* amorphous In-Zn oxide (In:Zn = 1:5), O atom (bonded to 1 In and 3 Zn; 3.81 Å from the defect) at interstitial H (charge +1; as a hydroxyl; nearest metals In at 2.5 Å, Zn at 2.5 Å, Zn at 2.6 Å, Zn at 2.8 Å and Zn at 2.8 Å): r2SCAN meta-GGA (remark: such values missed their lab check; a learned potential made the glass; includes a lasting rearrangement of the glass) quadrupole coupling C_Q of ¹⁷O 1.93 MHz, field-gradient asymmetry η 0.38
* amorphous In-Ga-Zn oxide (In:Ga:Zn = 4:1:1), O atom (bonded to 3 In and 1 Zn; 3.00 Å from the defect) at an O vacancy (charge 0; the missing O was bonded to 3 In and 2 Zn; nearest metals In at 1.5 Å, In at 2.3 Å, In at 2.4 Å, Zn at 2.4 Å and Zn at 2.5 Å): LAK on r²SCAN geometries (remark: such values missed their lab check; a learned potential made the glass) quadrupole coupling C_Q of ¹⁷O -1.51 MHz
* low-density amorphous InGaZnO₄ (4.75 g/cm³), O atom (bonded to 1 In, 1 Ga and 1 Zn; 3.77 Å from the defect) at an O vacancy holding one H (charge -1; as H on metal; the missing O was bonded to 3 In; nearest metals In at 1.7 Å, In at 1.7 Å, In at 2.2 Å, Zn at 3.1 Å and Zn at 3.3 Å): LAK on r²SCAN geometries (remark: such values missed their lab check; a learned potential made the glass; it may ionize in a larger cell; metals trap two of the electrons, and in HSE06 such forms are almost never as stable as charge +1) quadrupole coupling C_Q of ¹⁷O 5.64 MHz
* amorphous In-Ga mixed oxide with a molar In-to-Ga ratio of 2:1, O atom (bonded to 2 In and 1 Ga; to 2 In and 2 Ga without the defect; 3.25 Å from the defect) at interstitial H (charge +1; as a hydroxyl; nearest metals In at 2.6 Å, Ga at 2.6 Å, In at 2.7 Å, In at 2.8 Å and In at 3.5 Å): LAK on r²SCAN geometries (remark: such values missed their lab check; a learned potential made the glass) quadrupole coupling C_Q of ¹⁷O 3.12 MHz
* amorphous In-Ga-Zn oxide (In:Ga:Zn = 1:2:1), O atom (bonded to 1 In and 2 Ga; 3.56 Å from the defect) (the lower in coupling of 2 such) at an O vacancy holding two H (charge +2; as one H on metal and a hydroxyl; the missing O was bonded to 1 In, 1 Ga and 1 Zn; nearest metals Zn at 1.9 Å, Ga at 2.1 Å, In at 2.9 Å, Ga at 3.3 Å and Ga at 3.3 Å): LAK on r²SCAN geometries (remark: such values missed their lab check; a learned potential made the glass; the sign means little, as η is near 1) quadrupole coupling C_Q of ¹⁷O -3.49 MHz
* non-crystalline In–Ga–Zn oxide with [In]:[Ga]:[Zn] = 2:1:3, O atom (bonded to 2 In and 2 Zn; 2.84 Å from the defect) at an O vacancy holding one H (charge -1; as H on metal; the missing O was bonded to 1 Ga and 3 Zn; nearest metals Ga at 1.8 Å, Zn at 1.9 Å, Zn at 2.5 Å, Zn at 2.9 Å and Zn at 3.3 Å): r2SCAN meta-GGA (remark: such values missed their lab check; a learned potential made the glass; it may ionize in a larger cell; metals trap two of the electrons, and in HSE06 such forms are almost never as stable as charge +1) quadrupole coupling C_Q of ¹⁷O -2.45 MHz, field-gradient asymmetry η 0.83
* non-crystalline In–Ga–Zn oxide with [In]:[Ga]:[Zn] = 3:2:1, O atom (bonded to 2 In and 1 Ga; to 2 In and 2 Ga without the defect; 3.05 Å from the defect) at an O vacancy (charge 0; the missing O was bonded to 1 In, 2 Ga and 1 Zn; nearest metals Ga at 1.8 Å, In at 1.8 Å, Zn at 2.5 Å, Ga at 2.5 Å and Ga at 3.5 Å): LAK on r²SCAN geometries (remark: such values missed their lab check; a learned potential made the glass) quadrupole coupling C_Q of ¹⁷O 1.39 MHz
* amorphous In-Ga-Zn oxide (In:Ga:Zn = 1:4:1), O atom (bonded to 3 Ga; 3.17 Å from the defect) at an O vacancy holding two H (charge +2; as one H on metal and a hydroxyl; the missing O was bonded to 2 Ga and 1 Zn; nearest metals Ga at 1.9 Å, Ga at 2.2 Å, Zn at 2.6 Å, Ga at 3.0 Å and Ga at 3.6 Å): r2SCAN meta-GGA (remark: such values missed their lab check; a learned potential made the glass) quadrupole coupling C_Q of ¹⁷O 4.69 MHz, field-gradient asymmetry η 0.35
* amorphous Ga-Zn oxide (Ga:Zn = 1:5), O atom (bonded to 4 Zn; 3.66 Å from the defect) at interstitial H (charge -1; as a hydroxyl; nearest metals Zn at 2.2 Å, Zn at 2.3 Å, Zn at 2.3 Å, Zn at 2.4 Å and Zn at 2.5 Å): r2SCAN meta-GGA (remark: such values missed their lab check; a learned potential made the glass; it may ionize in a larger cell; metals trap two of the electrons, and in HSE06 such forms are almost never as stable as charge +1) quadrupole coupling C_Q of ¹⁷O 2.03 MHz, field-gradient asymmetry η 0.48
* amorphous In-Ga-Zn oxide (In:Ga:Zn = 2:3:1), O atom (bonded to 1 In and 2 Ga; to 2 In and 1 Ga without the defect; 2.40 Å from the defect) at interstitial H (charge -1; as H on metal; nearest metals Zn at 1.7 Å, Ga at 2.0 Å, In at 2.2 Å, In at 2.3 Å and Zn at 2.9 Å): LAK on r²SCAN geometries (remark: such values missed their lab check; a learned potential made the glass; usually not the lowest form at this charge) quadrupole coupling C_Q of ¹⁷O -3.73 MHz
* amorphous Ga-Zn mixed oxide with a molar Ga-to-Zn ratio of 5:1, O atom (bonded to 2 Ga and 1 Zn; 3.84 Å from the defect) (the lower in coupling of 2 such) at interstitial H (charge +1; as a hydroxyl; nearest metals Ga at 2.4 Å, Ga at 2.5 Å, Ga at 2.9 Å, Ga at 3.0 Å and Ga at 3.0 Å): r2SCAN meta-GGA (remark: such values missed their lab check; a learned potential made the glass) quadrupole coupling C_Q of ¹⁷O 4.03 MHz, field-gradient asymmetry η 0.22
* amorphous In-Ga mixed oxide with a molar In-to-Ga ratio of 1:5, O atom (bonded to 2 In and 2 Ga; 3.85 Å from the defect) at an O vacancy holding two H (charge 0; as two H on metals; the missing O was bonded to 1 In and 2 Ga; nearest metals Ga at 2.0 Å, In at 2.0 Å, Ga at 2.4 Å, Ga at 3.0 Å and Ga at 3.2 Å): HSE06 on r²SCAN geometries (remark: such values missed their lab check; a learned potential made the glass) quadrupole coupling C_Q of ¹⁷O -2.12 MHz
* amorphous In-Ga mixed oxide with a molar In-to-Ga ratio of 1:1, O atom (bonded to 2 In and 1 Ga; 3.08 Å from the defect) at interstitial H (charge +1; as a hydroxyl; nearest metals Ga at 2.4 Å, In at 2.6 Å, In at 2.6 Å, In at 2.7 Å and In at 2.9 Å): r2SCAN meta-GGA (remark: such values missed their lab check; a learned potential made the glass) quadrupole coupling C_Q of ¹⁷O 6.07 MHz, field-gradient asymmetry η 0.21
* non-crystalline In–Ga–Zn oxide with [In]:[Ga]:[Zn] = 3:1:1, O atom (bonded to 1 In and 3 Zn; 2.17 Å from the defect) at interstitial H (charge -1; as a hydroxyl; nearest metals Zn at 2.4 Å, Zn at 2.7 Å, In at 2.7 Å, In at 2.9 Å and In at 2.9 Å): r2SCAN meta-GGA (remark: such values missed their lab check; a learned potential made the glass; metals trap two of the electrons, and in HSE06 such forms are almost never as stable as charge +1; includes a lasting rearrangement of the glass; the sign means little, as η is near 1) quadrupole coupling C_Q of ¹⁷O 1.14 MHz, field-gradient asymmetry η 0.90
* non-crystalline In–Ga–Zn oxide with [In]:[Ga]:[Zn] = 3:1:2, O atom (bonded to 1 In, 1 Ga and 2 Zn; 3.87 Å from the defect) at interstitial H (charge -1; as H on metal; nearest metals Ga at 1.7 Å, In at 1.9 Å, In at 2.3 Å, Zn at 3.2 Å and Ga at 3.5 Å): HSE06 on r²SCAN geometries (remark: such values missed their lab check; a learned potential made the glass; usually not the lowest form at this charge) quadrupole coupling C_Q of ¹⁷O 2.20 MHz
* amorphous Ga-Zn oxide (Ga:Zn = 2:1), O atom (bonded to 2 Ga and 1 Zn; 2.18 Å from the defect) at interstitial H (charge -1; as a hydroxyl; nearest metals Ga at 2.4 Å, Zn at 2.5 Å, Zn at 2.7 Å, Ga at 3.2 Å and Ga at 3.2 Å): r2SCAN meta-GGA (remark: such values missed their lab check; a learned potential made the glass; metals trap two of the electrons) quadrupole coupling C_Q of ¹⁷O 4.15 MHz, field-gradient asymmetry η 0.37
* amorphous In-Zn mixed oxide with a molar In-to-Zn ratio of 5:1, O atom (bonded to 4 In; 2.97 Å from the defect) at an O vacancy holding one H (charge +1; as H on metal; the missing O was bonded to 3 In; nearest metals In at 1.9 Å, In at 2.0 Å, In at 2.1 Å, In at 3.6 Å and In at 3.7 Å): r2SCAN meta-GGA (remark: such values missed their lab check; a learned potential made the glass) quadrupole coupling C_Q of ¹⁷O 2.54 MHz, field-gradient asymmetry η 0.44
* amorphous Ga-Zn mixed oxide with a molar Ga-to-Zn ratio of 1:1, O atom (bonded to 1 Ga and 2 Zn; 3.45 Å from the defect) at interstitial H (charge -1; as H on metal; nearest metals Zn at 1.6 Å, Zn at 1.8 Å, Ga at 2.9 Å, Zn at 3.2 Å and Zn at 3.3 Å): r2SCAN meta-GGA (remark: such values missed their lab check; a learned potential made the glass; usually not the lowest form at this charge) quadrupole coupling C_Q of ¹⁷O 4.20 MHz, field-gradient asymmetry η 0.45
* amorphous Ga-Zn oxide (Ga:Zn = 1:2), O atom (bonded to 3 Ga; 3.45 Å from the defect) at an O vacancy (charge 0; the missing O was bonded to 1 Ga and 2 Zn; nearest metals Zn at 1.3 Å, Ga at 1.6 Å, Zn at 2.2 Å, Zn at 3.4 Å and Ga at 3.4 Å): LAK on r²SCAN geometries (remark: such values missed their lab check; a learned potential made the glass) quadrupole coupling C_Q of ¹⁷O 3.54 MHz
* Ga₂O₃ in the amorphous state, O atom (bonded to 2 Ga; to 3 Ga without the defect; 3.12 Å from the defect) at an O vacancy holding one H (charge +1; as H on metal; the missing O was bonded to 3 Ga; nearest metals Ga at 1.9 Å, Ga at 2.2 Å, Ga at 2.2 Å, Ga at 3.2 Å and Ga at 3.4 Å): HSE06 on r²SCAN geometries (remark: such values missed their lab check; a learned potential made the glass) quadrupole coupling C_Q of ¹⁷O -5.05 MHz
* In₂O₃ in the amorphous state, O atom (bonded to 3 In; 2.84 Å from the defect) at interstitial H (charge -1; as H on metal; nearest metals In at 1.8 Å, In at 2.0 Å, In at 3.1 Å, In at 3.2 Å and In at 3.2 Å): HSE06 on r²SCAN geometries (remark: such values missed their lab check; a learned potential made the glass; usually not the lowest form at this charge) quadrupole coupling C_Q of ¹⁷O 5.92 MHz
* amorphous In-Ga oxide (In:Ga = 3:1), O atom (bonded to 2 In and 1 Ga; 2.53 Å from the defect) at interstitial H (charge -1; as H on metal; nearest metals Ga at 1.7 Å, In at 2.0 Å, Ga at 2.6 Å, In at 3.6 Å and Ga at 3.7 Å): HSE06 on r²SCAN geometries (remark: such values missed their lab check; a learned potential made the glass; usually not the lowest form at this charge) quadrupole coupling C_Q of ¹⁷O 6.07 MHz
* amorphous In-Zn mixed oxide with a molar In-to-Zn ratio of 1:2, O atom (bonded to 2 In and 2 Zn; 2.57 Å from the defect) at interstitial H (charge -1; as a hydroxyl; nearest metals Zn at 2.5 Å, Zn at 2.6 Å, Zn at 2.6 Å, In at 2.7 Å and In at 2.7 Å): LAK on r²SCAN geometries (remark: such values missed their lab check; a learned potential made the glass; it may ionize in a larger cell; metals trap two of the electrons, and in HSE06 such forms are almost never as stable as charge +1; includes a lasting rearrangement of the glass) quadrupole coupling C_Q of ¹⁷O -2.33 MHz
* amorphous In-Zn mixed oxide with a molar In-to-Zn ratio of 2:1, O atom (bonded to 4 In; 3.16 Å from the defect) at an O vacancy holding one H (charge +1; as H on metal; the missing O was bonded to 4 In; nearest metals In at 1.9 Å, In at 2.4 Å, In at 2.4 Å, In at 2.8 Å and Zn at 3.5 Å): LAK on r²SCAN geometries (remark: such values missed their lab check; a learned potential made the glass) quadrupole coupling C_Q of ¹⁷O -2.28 MHz